Relaxed structures from a DFT study of an O vacancy near the interface of amorphous Y2O3 on amorphous SiO2

They can include metastable forms and reference structures, such as a clean host or a free molecule. Learned potentials proposed many of the starting structures, and made any amorphous part.

A periodic cell (O130Si35Y40), relaxed in r2SCAN:
205
Lattice="11 0 0 0 11 0 0 0 24.2653" pbc="T T T"
Si 1.265 5.856 0.154
Y 9.101 6.66 0.423
Y 7.337 9.605 0.445
O 10.443 2.252 0.535
O 10.809 5.225 0.498
Si 4.309 0.847 0.587
O 6.989 7.501 0.633
O 1.284 7.396 0.698
O 5.72 0.237 1.014
O 8.757 0.232 1
O 2.426 5.145 1.04
O 5.543 4.529 1.219
Y 5.157 6.641 1.158
O 9.179 8.552 1.446
O 3.32 1.523 1.716
O 7.977 3.038 1.68
O 3.846 8.337 1.697
O 0.839 0.021 1.878
Y 3.778 3.689 2.101
Y 10.116 3.933 2.275
O 8.673 5.808 2.35
Y 7.163 1.042 2.625
O 6.86 9.613 2.585
Y 2.116 7.018 2.81
Y 10.181 9.954 2.775
O 5.586 2.629 3.099
Y 7.665 7.707 3.145
Y 6.963 4.393 3.202
O 5.912 6.412 3.291
Y 1.9 1.02 3.457
O 0.496 2.783 3.553
O 3.346 5.155 3.664
O 0.756 8.56 3.719
Y 4.829 9.395 3.658
O 0.534 5.663 3.754
O 8.899 0.482 3.927
O 8.835 3.788 4.367
O 6.08 0.306 4.47
O 3.398 7.873 4.471
O 9.068 8.746 4.453
O 3.326 10.705 4.478
O 2.984 2.501 4.857
Y 10.444 7.129 4.93
Y 1.707 4.299 5.033
Y 9.984 2 5.1
Y 5.122 2.135 5.181
Y 4.61 6.161 5.202
O 6.341 8.37 5.226
O 0.661 0.302 5.275
O 6.032 4.262 5.374
Y 1.97 9.284 5.438
Y 7.639 10.236 5.411
O 9.115 6.248 6.392
O 8.238 2.04 6.545
O 0.504 2.963 6.535
Y 7.963 4.399 6.518
O 2.992 5.387 6.541
O 0.701 7.753 6.607
Y 2.144 1.381 6.732
O 4.338 1.453 7.17
O 4.21 8.127 7.363
Y 6.428 7.939 7.461
O 2.161 10.318 7.52
O 6.63 10.398 7.456
O 6.661 5.803 7.948
Y 2.368 6.966 7.982
Y 10.001 6.692 8.349
Y 0.057 9.966 8.349
Y 7.658 1.14 8.407
O 8.973 8.841 8.366
Y 4.372 10.23 8.392
Y 10.948 3.195 8.64
O 9.091 4.432 8.578
O 0.864 5.286 8.741
Y 4.309 2.85 8.831
O 9.913 1.093 8.921
O 2.131 2.146 8.922
O 0.598 8.094 9.185
O 6.532 2.866 9.336
O 5.889 8.68 9.516
Y 7.277 4.903 9.826
O 4.636 1.032 9.912
O 8.65 6.819 10.327
O 2.795 6.949 10.291
Y 7.852 9.035 10.305
O 3.266 9.685 10.342
O 0.731 10.619 10.352
O 7.762 0.201 10.488
O 3.647 4.088 10.635
Y 1.664 5.16 10.717
Y 2.585 0.76 10.848
O 0.192 3.34 10.947
Y 9.916 0.719 11.109
O 5.55 5.923 11.068
Y 1.344 8.579 11.116
Y 4.599 8.007 11.162
Y 6.175 1.53 11.509
O 0.017 6.468 11.511
O 9.794 9.427 11.609
Si 4.702 4.707 11.741
Si 9.43 6.361 11.69
O 8.772 4.868 11.879
O 8.324 2.27 12.062
O 5.714 3.554 12.162
O 0.886 1.401 12.438
O 6.441 9.024 12.385
Si 0.515 2.949 12.503
O 4.144 0.9 12.572
O 3.079 8.398 12.826
Si 8.745 3.565 12.9
O 3.732 5.418 12.927
O 8.956 7.318 12.937
O 1.681 4.013 12.963
Si 9.572 8.823 13.088
O 10.249 3.303 13.446
O 0.058 8.679 13.739
Si 6.915 9.697 13.777
O 8.559 9.835 13.838
O 6.261 0.235 13.856
Si 2.424 5.172 13.855
Si 4.603 0.461 14.034
O 1.374 6.413 14.005
O 7.851 3.996 14.153
Si 3.473 8.6 14.365
O 4.109 10.049 14.601
Si 0.871 7.744 14.809
O 4.486 7.45 14.931
O 6.61 8.873 15.142
O 4.139 1.529 15.157
O 6.852 6.255 15.166
O 2.154 8.551 15.309
O 2.721 4.736 15.368
Si 7.369 4.764 15.472
Si 5.94 7.492 15.655
O 0.109 4.228 15.957
O 6.13 3.93 16.071
O 10.957 7.494 16.105
Si 1.662 4.125 16.433
O 1.982 2.555 16.461
O 8.606 4.799 16.533
Si 3.364 1.741 16.562
O 9.397 2.287 16.823
Si 9.851 3.836 16.91
O 2.887 0.382 17.282
O 6.887 1.669 17.288
O 5.824 7.439 17.289
Si 5.928 2.999 17.361
O 4.373 2.622 17.465
Si 10.587 7.871 17.635
O 9.086 8.459 17.634
O 1.756 4.916 17.849
Si 8.409 1.543 17.875
O 4.186 9.301 17.956
O 8.962 0.051 18.096
O 6.803 9.7 18.084
Si 5.6 8.654 18.347
O 10.37 4.027 18.445
O 0.539 8.934 18.407
O 10.679 6.533 18.497
Si 8.351 9.616 18.483
Si 3.464 10.609 18.562
O 6.368 3.832 18.681
Si 0.455 5.163 18.816
O 4.52 0.609 19.265
O 8.395 2.282 19.321
O 2.406 10.131 19.681
Si 7.193 3.184 19.92
Si 1.114 9.191 19.908
O 5.624 8.41 19.953
O 8.492 9.258 20.069
O 0.915 5.199 20.349
Si 5.021 1.104 20.715
O 6.175 2.232 20.727
O 1.401 7.792 20.695
O 0.062 10.032 20.817
O 7.769 4.349 20.853
O 3.324 6.027 21.02
Si 1.743 6.283 21.225
O 8.415 6.877 21.309
Si 5.475 9.177 21.406
O 5.666 10.793 21.375
O 3.773 1.766 21.494
Si 8.313 8.48 21.456
O 5.913 6.078 21.617
Si 7.46 5.634 21.78
Si 4.42 5.775 22.189
O 4.178 8.793 22.171
O 6.914 8.843 22.217
Si 10.711 10.01 22.405
O 4.462 4.159 22.493
O 9.443 8.938 22.563
Si 3.686 2.755 22.782
O 1.364 6.056 22.773
O 10.231 0.447 23.01
O 8.06 1.86 23.313
O 7.812 5.243 23.302
O 1.02 9.736 23.255
O 2.256 2.729 23.429
O 4.075 6.587 23.518
O 4.779 2.154 23.908
Y 2.882 8.688 23.916
Y 6.831 3.39 24.1
O 3.33 10.872 24.058
Y 1.247 0.924 24.249
Si 9.295 1.32 24.152

A periodic cell (O259Si70Y80, charge +2), relaxed in HSE06:
409
Lattice="11 11 0 -11 11 0 0 0 24.2653" pbc="T T T"
Y -9.787 12.017 0.002
Y -4.262 14.315 0.009
Si 1.2 5.811 0.129
Si 1.19 16.956 0.159
Y -2.06 6.707 0.441
O -4.129 7.598 0.412
O -0.313 5.338 0.493
Y -3.736 9.679 0.497
Y 7.306 9.665 0.475
Si -6.731 11.885 0.545
Si 4.257 11.978 0.546
O -0.644 13.296 0.513
O -0.214 16.234 0.498
Y -1.963 17.683 0.508
O -0.556 2.324 0.618
O 6.967 7.546 0.645
O 1.362 7.344 0.668
O 1.082 18.47 0.778
O 5.704 11.414 0.928
O 2.471 16.349 0.942
O 2.268 4.95 0.989
O -2.279 11.256 0.963
O 8.703 11.317 0.994
O -5.285 11.401 1.007
Y -5.913 6.765 1.116
Y 5.154 6.65 1.163
O 5.482 15.667 1.186
O -5.553 15.525 1.289
O -1.962 8.588 1.492
O -1.884 19.594 1.496
O -7.783 12.59 1.596
O -3.075 3.117 1.695
O -7.318 8.349 1.736
O 3.83 8.339 1.692
O 3.28 12.635 1.694
O -3.068 14.035 1.806
O -10.152 11.001 1.87
O 0.801 11.083 1.878
Y 3.742 14.795 2.068
Y 3.704 3.725 2.188
Y -0.957 14.894 2.213
Y -0.91 4.053 2.335
O -2.45 5.902 2.371
O -2.368 16.801 2.424
O -4.325 9.611 2.56
O 6.768 9.674 2.564
Y 7.104 12.128 2.616
Y -3.896 12.056 2.714
Y 2.058 7.062 2.816
Y -0.85 9.993 2.759
Y -0.859 21.003 2.796
Y 2.041 18.068 2.89
O 5.519 13.739 3.068
Y -4.095 4.485 3.19
O -5.183 6.519 3.243
Y -3.405 7.794 3.241
Y 7.592 7.764 3.168
O -5.484 13.645 3.175
O 5.881 6.421 3.315
Y -4.089 15.4 3.337
Y 1.873 12.103 3.439
Y -9.153 12.07 3.462
O 0.427 13.858 3.527
O 0.452 2.835 3.559
O 3.253 5.241 3.658
O 0.453 5.702 3.742
O 0.705 8.592 3.691
Y 4.76 9.444 3.65
O 3.26 16.199 3.652
Y -6.183 9.433 3.83
O -2.109 11.497 3.841
O 0.481 16.749 3.849
O 0.682 19.618 3.755
O 8.845 11.543 3.913
O -2.207 3.858 4.348
O 3.271 10.752 4.423
O 6.018 11.409 4.433
O -7.676 7.931 4.536
O 3.331 7.941 4.456
O -1.964 8.814 4.478
O -7.713 10.784 4.5
O -2.004 19.806 4.453
O -4.906 11.346 4.574
O -2.389 14.674 4.65
Y -0.593 7.193 4.936
O -8.071 13.561 4.861
O 2.925 13.559 4.865
Y 1.638 4.352 5.043
Y -0.632 18.207 4.987
Y -1.07 2.06 5.09
Y -1.032 12.957 5.118
Y 1.63 15.34 5.056
Y 4.517 6.232 5.197
O 6.278 8.449 5.193
O -10.381 11.369 5.24
O 0.679 11.359 5.214
Y -5.967 13.15 5.24
Y 5.06 13.222 5.156
Y 4.541 17.188 5.181
O -4.699 8.381 5.277
O 5.987 15.345 5.34
Y -9.113 9.376 5.443
Y 1.9 9.368 5.413
Y 7.557 10.313 5.364
Y -3.278 10.349 5.549
O -5.093 15.316 5.455
O -1.901 6.3 6.387
O -1.965 17.298 6.424
O 0.459 3.008 6.539
Y -3.08 4.475 6.501
O 2.887 5.499 6.493
O 8.204 13.128 6.533
O 2.918 16.483 6.51
O 0.652 7.831 6.589
O -2.403 12.098 6.583
O 0.462 13.976 6.567
O 0.615 18.887 6.641
Y 2.11 12.431 6.73
Y -3.199 15.532 6.688
Y -8.91 12.436 6.773
O 4.298 12.527 7.145
O -6.742 12.455 7.241
O 4.173 8.185 7.372
O 6.603 10.459 7.404
Y -4.655 8.001 7.509
Y 6.398 8.049 7.454
O -6.848 8.215 7.46
O -8.917 10.377 7.515
O -4.522 10.387 7.549
O 2.1 10.374 7.508
O -4.373 5.853 7.935
Y 2.312 7.041 7.961
Y 2.3 18.032 7.981
O -4.307 16.98 8.053
Y -1.031 6.769 8.333
Y -0.011 20.946 8.313
O -2.044 8.95 8.444
Y 0.003 10.053 8.402
Y -6.671 10.269 8.412
Y 4.314 10.272 8.395
Y 7.626 12.185 8.371
Y -1.062 17.718 8.386
O -2.075 19.861 8.39
O -1.962 4.476 8.545
Y -3.329 12.058 8.477
Y -0.14 3.259 8.617
O -4.371 14.061 8.606
O -1.901 15.491 8.605
O 0.794 5.338 8.724
Y -0.047 14.235 8.697
Y 4.274 13.864 8.841
O 0.862 16.343 8.76
O -1.134 1.135 8.88
O 2.107 13.161 8.938
Y -6.585 13.829 8.919
O 2.136 2.15 8.956
O -1.09 12.203 9.118
O 0.566 8.15 9.172
O 0.557 19.122 9.202
O 6.496 13.894 9.309
O 5.846 8.784 9.499
O -5.106 8.697 9.608
Y -3.764 4.94 9.788
O 4.593 12.056 9.908
Y -3.754 15.894 9.856
O -6.291 12.133 10.151
O -2.345 6.833 10.307
O 2.763 6.971 10.26
Y 7.807 9.053 10.315
O -10.325 10.649 10.298
O -2.391 17.845 10.344
O 2.775 18.056 10.304
Y -3.151 9.041 10.398
O 3.228 9.717 10.354
O -7.76 9.801 10.377
O 0.709 10.625 10.407
O 7.717 11.218 10.438
O 3.607 4.157 10.612
O -3.259 11.209 10.582
O 3.638 15.195 10.571
Y 1.631 5.185 10.674
Y -8.553 11.836 10.75
Y 1.663 16.244 10.729
O 0.181 3.339 10.9
Y 2.552 11.782 10.857
Y 9.849 11.724 11.046
O 0.24 14.458 10.988
O -5.446 5.996 11.072
O 5.508 5.994 11.122
Y 4.572 8.044 11.116
Y 1.329 8.579 11.105
Y 1.322 19.651 11.104
Y -6.439 8.055 11.171
Y -1.08 11.7 11.218
O 0.015 6.456 11.528
Y 6.149 12.56 11.472
O 0.009 17.531 11.495
O -5.107 14.547 11.585
O -1.263 20.463 11.603
Si -1.574 6.335 11.654
O -1.171 9.391 11.71
Si -6.263 15.684 11.673
Si 4.694 15.766 11.694
Si -1.57 17.391 11.675
O -2.221 4.837 11.786
Y -4.813 12.378 11.83
O -2.188 15.87 11.807
O 8.336 13.248 11.983
O 5.686 14.588 12.077
O -2.673 13.252 12.15
O 0.878 1.391 12.383
Si 0.509 2.939 12.445
O 6.448 9.02 12.397
O 0.855 12.464 12.445
O -4.472 9.203 12.477
Si 0.526 14.021 12.528
O 4.132 11.95 12.559
Si -2.241 3.543 12.806
O 3.067 8.244 12.799
O -7.9 8.548 12.835
O 1.706 3.965 12.877
O -2.077 7.245 12.92
Si -2.236 14.608 12.867
O 3.721 16.467 12.879
O -2.021 18.322 12.947
O 1.71 15.036 13.028
O 3.941 5.054 13.102
Si -1.346 8.687 13.149
Si -1.434 19.841 13.077
O -6.502 12.241 13.302
O -0.747 3.31 13.391
O -0.752 14.381 13.464
O 0.148 8.381 13.72
O 0.09 19.73 13.665
Si 6.907 9.71 13.782
O 6.251 11.247 13.82
Si 2.561 4.862 13.943
Si -3.923 9.607 13.94
O 8.552 9.818 13.867
Si 2.457 16.224 13.86
O -3.186 3.945 14.016
O -2.28 9.677 14.016
Si 4.594 11.441 13.995
O -3.222 15.133 14.013
O 1.4 17.461 13.989
O 1.617 6.161 14.254
Si 3.495 8.525 14.313
O -4.48 11.11 14.349
Si -7.487 8.628 14.371
O 4.091 9.998 14.454
Si -6.096 11.435 14.606
O -6.506 7.377 14.787
O -6.773 9.994 14.789
Si 0.885 18.805 14.757
O 4.542 7.418 14.898
Si 0.994 7.551 14.851
O -4.264 8.585 15.136
O 6.567 8.964 15.186
O 4.136 12.432 15.182
O -4.034 17.396 15.228
O -4.2 5.995 15.303
O 2.209 8.483 15.297
O 2.183 19.564 15.306
O 2.774 4.103 15.357
Si -3.52 4.545 15.449
O 2.816 15.842 15.378
Si -3.52 15.895 15.382
Si -5.093 7.292 15.573
Si 5.949 7.561 15.688
O 0.245 15.295 15.946
O -4.724 15.039 16.04
O -0.099 18.613 16.012
O 0.318 3.442 16.061
O 0.051 7.377 16.137
O -6.408 12.115 16.094
O 6.369 14.577 16.069
O -2.145 4.56 16.332
O -2.223 15.826 16.345
O 2.06 13.619 16.425
Si 1.786 15.188 16.441
Si 1.824 3.671 16.598
Si 3.376 12.721 16.571
Si -1.054 3.516 16.931
O -1.45 13.321 16.865
Si -1.022 14.883 16.855
O -1.68 2.044 17.012
O -5.39 7.385 17.182
O -8.568 13.259 17.201
O 5.73 7.487 17.313
O 2.796 11.432 17.341
Si -7.045 12.802 17.379
Si 5.991 13.835 17.428
O -3.935 12.865 17.451
O 4.414 13.582 17.456
Si -4.672 14.326 17.453
Si -0.531 18.898 17.534
Si -0.357 7.794 17.64
O -1.839 8.436 17.596
O 6.843 12.451 17.57
O -2.075 19.356 17.571
O 1.749 4.804 17.761
O -4.142 9.643 17.824
O -6.207 14.064 17.889
O 1.849 15.938 17.884
O 4.131 9.39 17.977
Si -2.399 12.602 17.962
O -6.81 9.409 18.145
O -2.007 11.056 18.086
Si 8.369 12.384 18.134
Si -5.362 8.639 18.156
O 6.75 9.675 18.185
O -0.595 3.929 18.437
Si 5.5 8.684 18.395
O 0.569 8.855 18.437
Si -2.618 9.602 18.376
O 8.945 10.912 18.403
O -0.58 15.115 18.41
O -0.239 17.586 18.377
O 0.244 20.052 18.365
O -0.316 6.448 18.493
O -3.907 15.236 18.55
Si 8.281 9.462 18.561
Si 3.384 10.665 18.619
O 6.42 14.783 18.67
Si 0.483 5.082 18.772
Si 0.515 16.236 18.783
O -6.839 11.872 18.9
Si -7.439 10.282 19.336
O 4.39 11.697 19.343
O -2.346 13.298 19.441
O -8.991 10.354 19.479
O 8.38 13.237 19.515
O -5.106 8.344 19.739
O 2.354 10.127 19.737
Si 0.794 20.332 19.849
Si 1.094 9.145 19.947
Si -3.427 14.422 19.875
O 5.467 8.47 20.006
O -2.564 9.277 19.981
Si 7.17 14.204 19.988
O 8.449 8.921 20.085
O 0.999 5.147 20.285
Si -5.782 12.423 20.282
O -4.809 13.659 20.296
O 0.88 16.347 20.342
O -4.841 11.104 20.367
O 1.222 18.978 20.645
O 1.37 7.756 20.74
O -3.294 4.452 20.836
Si -5.252 9.575 20.789
O -6.873 9.817 20.805
O 0.011 9.979 20.83
Si 4.898 12.221 20.777
O 6.09 13.319 20.798
O -0.172 21.179 20.817
O 3.345 6.068 21.019
O -2.967 15.432 21.007
O 3.223 17.359 20.975
Si 1.75 6.239 21.221
Si 1.627 17.489 21.208
O -6.948 12.697 21.313
O -2.755 7.004 21.405
Si -2.782 8.602 21.422
Si 5.363 9.258 21.448
O 5.485 10.885 21.45
O 3.672 12.986 21.498
O 5.959 5.992 21.64
O -5.206 6.106 21.594
Si 8.241 8.489 21.603
Si -3.657 5.695 21.796
O -2.544 17.902 21.8
O -4.252 9.18 22.009
Si -3.515 16.601 21.991
Si 4.428 5.744 22.179
O 6.814 8.938 22.228
Si 4.282 17.017 22.156
O 4.116 8.811 22.257
Si -0.354 10.053 22.41
O -6.593 15.115 22.371
Si -0.398 21.165 22.427
O -1.712 9.082 22.555
Si -7.29 13.679 22.6
O 4.094 15.452 22.58
O 1.331 5.953 22.746
O -1.687 20.154 22.65
Si 3.52 13.943 22.803
O 1.305 17.279 22.779
O 2.22 2.517 23.028
O -0.799 11.52 22.968
O 10.222 11.603 23.057
O 0.955 20.841 23.193
O -3.311 5.272 23.301
O -6.942 7.107 23.331
O 0.918 9.748 23.302
O -3.016 12.89 23.305
O 8.085 13.017 23.327
O 4.1 6.516 23.528
O 2.109 13.801 23.467
O -3.306 16.137 23.507
O -6.28 13.136 23.8
O 4.661 13.337 23.882
Y 2.841 8.744 23.964
O -7.623 10.813 24.029
Y -8.357 8.746 24.13
O 3.279 10.962 24.062
Si -1.766 12.346 24.115
Y 6.78 14.434 24.149
Si 9.271 12.445 24.202
Y 1.182 11.965 24.253
